Simulation summary

| Compound | Space group | Method | Magnetic moment [μ_B/atom] |
|---|---|---|---|
| BiMnO₂F | Cc | r2SCAN+rVV10 | 0.0 |